[RPBE//rev-vdW-DF2] NH₂ adsorbate on the Mo(110) slab with a pre-existing adlayer of 1.7 Cp rings/nm², supercell area of 1.75 nm² (remark: the same calculation in rev-vdW-DF2 missed its lab check on clean surfaces; the clean surface's cell may differ in width): weakening of adsorption relative to the clean surface (positive if weaker) = 0.17 eV
[rev-vdW-DF2] CO adsorbed on Co/Si-terminated CoSi(100) precovered with 3.8 CO per nm², 1.56 nm² cell (remark: this method missed its lab check on clean surfaces; the clean surface's cell may differ in width): weakening of adsorption relative to the clean surface (positive if weaker) = 0.01 eV
[rev-vdW-DF2] Ru(chd)(CO)3 adsorbed on Al-terminated RuAl(100) precovered with 14.9 Al per nm², 1.61 nm² cell, chd: 1,3-cyclohexadiene (remark: this method missed its lab check on clean surfaces; the surface itself rearranges; the layer is metastable; it binds differently on the clean surface): weakening of adsorption relative to the clean surface (positive if weaker) = 0.21 eV
[optB88-vdW//rev-vdW-DF2] CH₃OH adsorbate on Ir(111) precovered with ethylcyclopentadienyl at an areal density of 1.9 nm⁻², supercell area of 1.61 nm² (remark: the same calculation in rev-vdW-DF2 missed its lab check on clean surfaces; the clean surface's cell may differ in width; it binds differently on the clean surface): weakening of adsorption relative to the clean surface (positive if weaker) = 0.06 eV
[optB88-vdW//rev-vdW-DF2] adsorbed H atom on CO-precovered Rh(111), CO precoverage 5.7 × 10¹⁴ cm⁻², supercell area of 1.57 nm² (remark: the same calculation in rev-vdW-DF2 missed its lab check on clean surfaces; the clean surface's cell may differ in width): weakening of adsorption relative to the clean surface (positive if weaker) = -0.06 eV
[r²SCAN+rVV10//rev-vdW-DF2] atomic H adsorbed on Ru(0001) precovered with 1.9 PhEt per nm², 1.59 nm² cell, PhEt: ethylbenzene (remark: the same calculation in rev-vdW-DF2 missed its lab check on clean surfaces; the clean surface's cell may differ in width): weakening of adsorption relative to the clean surface (positive if weaker) = 0.11 eV
[RPBE//rev-vdW-DF2] cyclo[C(CHCH3)CHCHCHCH] adsorbed on Si-terminated CoSi2(111) precovered with 16.1 Si per nm², 1.49 nm² cell (remark: the same calculation in rev-vdW-DF2 missed its lab check on clean surfaces; the clean surface's cell may differ in width): weakening of adsorption relative to the clean surface (positive if weaker) = -0.52 eV
[r²SCAN+rVV10//rev-vdW-DF2] SiH3 adsorbed on Si-terminated NiSi2(111) precovered with 3.3 (EtCp) per nm², supercell area of 1.54 nm² (remark: the same calculation in rev-vdW-DF2 missed its lab check on clean surfaces; the layer has a lower arrangement that the search missed; the search may have missed a lower arrangement of the layer; the clean surface's cell may differ in width): weakening of adsorption relative to the clean surface (positive if weaker) = 0.44 eV
[rev-vdW-DF2] Ti(cyclo[CCHCHCHCH]) adsorbed on Si-terminated C54-TiSi2(111) precovered with 2.2 Ti(Cp) per nm², supercell area of 1.82 nm² (remark: this method missed its lab check on clean surfaces; the clean surface's cell may differ in width): weakening of adsorption relative to the clean surface (positive if weaker) = 0.76 eV
[rev-vdW-DF2] Ni(CH2CHCH2)Cp adsorbed on Al/Ni-terminated NiAl(110) precovered with 0.6 Ni(Cp) per nm², supercell area of 1.64 nm² (remark: this method missed its lab check on clean surfaces; the clean surface's cell may differ in width): weakening of adsorption relative to the clean surface (positive if weaker) = -0.11 eV
[optB88-vdW//rev-vdW-DF2] Co(CH2CHCH2)(CO)3 adsorbed on Al/Co-terminated CoAl(110) precovered with 6.3 CH3 per nm², 1.6 nm² cell (remark: the same calculation in rev-vdW-DF2 missed its lab check on clean surfaces; the program warned about an electronic state; it binds differently on the clean surface): weakening of adsorption relative to the clean surface (positive if weaker) = -0.06 eV